Formula; System; Method; Remark; Result
α-cristobalite SiO2(101) surface with a single-silanol density of 4.9 nm⁻²; reaction Ru(tmm)(CO)3 → Ru(tmm)(CO)2* + CO (Ru(tmm)(CO)3 = tricarbonyl(trimethylenemethane)ruthenium), 1.63 nm² surface unit cell; r2SCAN+rVV10; not checked against measurements; "reaction energy to the adsorbed products, relative to the separated reactants 0.84 eV; reaction energy to the fully separated products, referenced to the separated reactants 0.94 eV; desorption energy E_des of the gas-phase product 0.10 eV"
pristine TiN(100); "reaction Ru(EtCp)(NC4H4) → C11H12NRu* + H* (by C-H scission, on the surface's metal atoms; Ru(EtCp)(NC4H4) = (ethylcyclopentadienyl)(pyrrolyl)ruthenium) at a full inhibitor layer of butanethiol (bound by BuSH → C4H9S* + ½ H2; 5.6 per nm²), less one molecule per cell,, 1.78 nm² surface unit cell"; rev-vdW-DF2//r2SCAN+rVV10; "not checked against measurements; from a constrained structure, not a true saddle; the reference layer relaxed to a lower form"; "transition-state energy relative to the separated reactants 4.14 eV; activation barrier relative to the adsorbed state 4.62 eV; change in transition-state energy due to the inhibitor (inhibited − uninhibited, most favorable site on each) 4.42 eV"
tungsten (110) surface with an ordered (2×1) oxygen adlayer in three-fold hollows at half-monolayer coverage; "MoCl5 adsorbed on a full inhibitor layer of butanethiol (bound by BuSH → C4H9S* + ½ H2; 5.3 per nm²), less one molecule per cell,, 1.70 nm² surface unit cell"; rev-vdW-DF2//r2SCAN+rVV10; "not checked against measurements; the adsorbed precursor is ionized, so this holds only at about one per cell; the reference layer relaxed to a lower form"; E_ads of the molecule (negative = bound) -1.40 eV
AlN(0001) with 0.75 ML NH2 and 0.25 ML NH3 on the surface Al atoms, after the reaction N-H* + MoOCl4 → N-MoOCl3* + HCl; H2 adsorbed, 1.00 nm² surface unit cell; rev-vdW-DF2//r2SCAN+rVV10; "not checked against measurements; the polar slab has an unscreened field; the precursor's own reaction is doubtful"; E_ads of the molecule (negative = bound) -0.11 eV
amorphous Si3N4, surface groups: 4.3 NH2/nm² + 4.3 NH/nm²; "reaction N-H* + Ru(tmm)(CO)3 → N-Ru(CO)3(tmm·H)* (Ru(tmm)(CO)3 = tricarbonyl(trimethylenemethane)ruthenium) at a full inhibitor layer of pinacolborane (bound by HBpin + H* → BC6H12O2* + H2; 1.7 per nm²), less one molecule per cell,, cell footprint 1.16 nm², gas pressure set to 10 Pa"; transition-state theory on rev-vdW-DF2//r2SCAN+rVV10; "not checked against measurements; its edge-sharing tetrahedra may be unusually reactive; one patch of a glass that a learned potential made; the product can fall back, so it assumes a further step that takes 1 s; the slab has a lower form; with estimated vibrations"; "log10 of net reaction events per site per second at 150 °C, disregarding competing reactions -13.4; log10 of net reaction events per site per second at 250 °C, disregarding competing reactions -13.4; log10 of net reaction events per site per second at 350 °C, disregarding competing reactions -13.4"
amorphous Al2O3 with 7.2 OH per nm²; "H2 adsorbed on a full inhibitor layer of butyltrihydroxysilane (bound by Si(nBu)(OH)3 + OH* → SiC4H11O3* + H2O; 3.6 per nm²), 1.11 nm² cell"; optB88-vdW//r2SCAN+rVV10; "r2SCAN+rVV10 missed its lab check on layers' densities and losses; one patch of a glass that a learned potential made; the slab has a lower form"; E_ads of the molecule (negative = bound) -0.04 eV
clean (111) facet of Cu; "reaction Co(CO)3(NO) → Co(CO)2(NO)* + CO* at a full inhibitor layer of butanethiol (bound by BuSH → C4H9S* + ½ H2; 6.1 per nm²), less one molecule per cell,, 1.48 nm² surface unit cell"; r2SCAN+rVV10; the inhibitors move aside, over an unknown barrier; "length of the reacting Co–C bond in the transition-state structure 2.36 angstrom; length of the reacting C–Cu bond in the transition-state structure 1.87 angstrom"
a-HfO2 (6.7 OH/nm²); "reaction O-H* + HfCp(OMe)3 → O-Hf(C5H5)(OMe)2* + MeOH (HfCp(OMe)3 = (cyclopentadienyl)trimethoxohafnium) at a full inhibitor layer of (dimethylamino)trimethylsilane (bound by SiMe3(NMe2) + H* → SiC3H9* + C2H7N; 2.5 per nm²), cell footprint 1.19 nm², gas pressure set to 10 Pa"; transition-state theory on rev-vdW-DF2//r2SCAN+rVV10; "not checked against measurements; one patch of a glass that a learned potential made; with estimated vibrations"; "E_a(from adsorbed state, 250 °C) in the Arrhenius rate law 1.19 eV; log10 of the surface reaction rate constant relative to the adsorbed state, k in s⁻¹, T = 250 °C -4.2; log10 of the backward rate constant (s⁻¹) at 250 °C 11.7; log10 of the reaction probability at 250 °C -16.6"
bare Ru(0001); reaction imidazole → N2C3H3* + H* (by N-H scission), 1.01 nm² cell; RPBE//r2SCAN+rVV10; r2SCAN+rVV10 missed its lab check on barriers; "activation barrier relative to the adsorbed state 0.73 eV; transition-state energy relative to the separated reactants 0.51 eV"
clean (110) facet of Mo; "reaction [C6H13S]* + MoCl5 → Cl* + [C6H13S]MoCl4* at a full inhibitor layer of hexanethiol (bound by HexSH → C6H13S* + ½ H2; 5.9 per nm²), less one molecule per cell,, 1.54 nm² surface unit cell"; optB88-vdW//r2SCAN+rVV10; "not checked against measurements; the reference layer relaxed to a lower form; the top may be a constrained point on the way into the layer"; transition-state energy relative to the separated reactants -0.64 eV
hydroxyl-covered hexagonal La2O3(0001) (OH coverage 10.0 nm⁻²); "reaction [C4H9S]* + HfCl4 → Cl* + [C4H9S]HfCl3 at a full inhibitor layer of butanethiol (bound by BuSH + OH* → C4H9S* + H2O; 5.8 per nm²), less one molecule per cell,, 1.20 nm² surface unit cell"; optB88-vdW//r2SCAN+rVV10; "not checked against measurements; from a constrained structure, not a true saddle; other bonds change too; the slab has a lower form; the surface has many forms, and lower ones may exist; the true top may be higher"; "transition-state energy relative to the separated reactants 0.17 eV; activation barrier relative to the adsorbed state 0.92 eV"
model of the native oxide film on cobalt, wurtzite CoO(0001) with bridging OH at a surface density of 5.7 nm⁻²; "reaction O-[C3H9Si]* + Ru(EtCp)2 → O-Ru(EtCp)* + [C3H9Si]EtCp (Ru(EtCp)2 = bis(ethylcyclopentadienyl)ruthenium) at a full inhibitor layer of (dimethylamino)trimethylsilane (bound by SiMe3(NMe2) + H* → SiC3H9* + C2H7N; 2.8 per nm²), less one molecule per cell,, cell footprint 1.40 nm², gas pressure set to 10 Pa"; transition-state theory on optB88-vdW//r2SCAN+rVV10; "not checked against measurements; a higher saddle may lie on the way; from a constrained structure, not a true saddle; this method nearly closes the oxide's gap; with estimated vibrations"; "log10 of net reaction events per site per second at 150 °C, disregarding competing reactions -34.0; log10 of net reaction events per site per second at 250 °C, disregarding competing reactions -27.8; log10 of net reaction events per site per second at 350 °C, disregarding competing reactions -23.6"
Co(0001) surface with a full monolayer of hydrogen adsorbed at fcc sites; reaction MoCl5 → MoCl4* + Cl*, cell footprint 0.84 nm², gas pressure set to 10 Pa; transition-state theory on optB88-vdW//r2SCAN+rVV10; "r2SCAN+rVV10 missed its lab check on sticking probabilities; a product has no bond to the surface, and might desorb; a structure isn't fully relaxed; another reaction may be faster; the adsorbed molecule has a nearly broken bond; the product can fall back, so it assumes a further step that takes 1 s; the saddle may be that of another motion"; "log10 of net reaction events per site per second at 150 °C, disregarding competing reactions -12.1; log10 of net reaction events per site per second at 250 °C, disregarding competing reactions -12.0; log10 of net reaction events per site per second at 350 °C, disregarding competing reactions -12.0; log10 of net reaction events per site per second at 450 °C, disregarding competing reactions -11.9"
amorphous MoO3, OH coverage 4.1 nm⁻² (native MoOx model); "reaction O-H* + MoO2Cl2 → O-MoO2Cl* + HCl at a full inhibitor layer of ethanol (bound by EtOH + OH* → C2H5O* + H2O; 3.4 per nm²), less one molecule per cell,, 1.46 nm² surface unit cell"; HSE06-D3(BJ)//r2SCAN+rVV10; "not checked against measurements; a structure isn't fully relaxed; one patch of a glass that a learned potential made"; reaction energy to the fully separated products, referenced to the separated reactants 0.01 eV
Si(100)-(2×1), with one NH2 and one H on each dimer, and every NH2 on the same side of the row versus methylated amorphous SiO2 (a model of SiOCH), with 2.8 Si-CH3 and 1.4 OH per nm²; initial uptake of tricarbonyl(2,3-dimethylbutadiene)ruthenium with no inhibitor, gas-phase precursor at a pressure of 10 Pa; transition-state theory on optB88-vdW//r2SCAN+rVV10 (no better than guessing on published processes); "r2SCAN+rVV10 missed its lab check on sticking probabilities; first steps on ideal surfaces, not a film's selectivity; one patch of a glass that a learned potential made; the slab may have a lower form; this approach missed its lab check on selectivity; uptake on SiOCH may be too low"; log10 of the nitrided Si-to-SiOCH uptake rate ratio (150 °C) -4.5